Computed values

## SnS2 (Fd-3m, no. 227)
DFT (r2SCAN) results
average volume per atom: 23.6 Å3/atom

## B3 AlP, (110) in-plane biaxial strain of -0.5%
DFT (LDA) results
calculated min. direct gap: 3.246 eV
observed: unstrained AlP (cubic, F-43m): smallest direct gap = 3.6 eV (4.2 K, at Γ point)

## MgSn2Zn3Se6 (P31m, no. 157)
PET-OMat-S+D3(BJ) (machine-learned potential) results
ΔHf: -0.53 eV atom⁻¹

## Pt3PdGeSi3 (Pm, no. 6), biaxially strained by +1.6% in the (001) plane, cell otherwise fixed
DFT-PBE results
N(E) within ~0.2 eV of EF: 0.267 states/eV per atom
ΔE vs. the undeformed cell: 8.283 meV atom⁻¹
direction-averaged in-plane stress σip (positive for tension): 5.079 GPa

## LaAgW2O8 (C2/m), -3% biaxial strain in the (001) plane
PET-OMAD-S (machine-learned potential) results
ΔE vs. the undeformed cell: 6.231 meV atom⁻¹
direction-averaged in-plane stress σip (positive for tension): -2.241 GPa

## NbMoS4 (P-6m2, no. 187), (0001) in-plane biaxial strain of +3%
r2SCAN+D3(BJ)-ATM results
average volume per atom: 19.9 Å3/atom

## Mo3W5N8 (C2/m), -1.2% uniaxial strain along [001]
TPSS results
average volume per atom: 10.0 Å3/atom

## SnReS3Se (P3m1), -1.2% uniaxial strain along [0001]
optB86b-vdW results
calculated bandgap: 0.00 eV